Computed values

At the r²SCAN level, Nb4Al3 (space group I4/mmm) (+1.5% biaxial strain in the (001) plane) shows a lattice constant a of 3.482 Å, a lattice constant c of 20.43 Å, a density of 6.066 g/cm³, a mean distance to the nearest neighbour of 2.821 Å, a shortest distance from Nb to its first shell of neighbours of 2.798 Å and a longest distance from Nb to its first shell of neighbours of 3.482 Å.
At the r²SCAN+rVV10 level, C14H24N2NiO15P4 (space group C2/c, monoclinic) (ε_biax = -2% in the (001) plane) shows a lattice constant a of 18.24 Å, a lattice constant b of 17.04 Å, a lattice constant c of 7.315 Å, a density of 1.971 g/cm³, a mean distance to the nearest neighbour of 1.171 Å and a shortest distance from N to its first shell of neighbours of 1.331 Å.
At the GGA-PBEsol level, BaMgCu (space group P4/nmm) shows a bulk modulus of 20 GPa.
According to GGA-PBEsol, HfTaNb4B8 (space group C2/m, monoclinic) (ε_biax = +2.25% in the (001) plane) has a density of states within about 0.4 eV of the Fermi level of 0.261 states/eV per atom, an energy relative to the unstrained cell of 21.08 meV/atom and a mean in-plane stress, positive in tension of 13.94 GPa.
According to r²SCAN, Ba4CoAu (space group C2/m) (on the lattice of Ba4PtAu) has a shear modulus (Hill average) of 4.77 GPa, a Young's modulus (Hill average) of 12.30 GPa, a Poisson's ratio (Hill average) of 0.289, a longitudinal speed of sound in a polycrystal of 1.864 km/s, a transverse speed of sound in a polycrystal of 1.016 km/s and an elastic Debye temperature of 92.72 K.
According to GGA-PBEsol, ScNbInC (space group P-3m1, trigonal) has a formation energy of -0.55 eV/atom.
According to MS0, ScAuPd4 (space group F-43m, cubic) (same cell size and shape as ErAuPd4) has a density of states within about 0.2 eV of the Fermi level of 0.546 states/eV per atom.
At the vdW-DF3-opt1 level, Ta3VAu2 (space group P1, triclinic) shows a density of states within about 0.2 eV of the Fermi level of 0.727 states/eV per atom.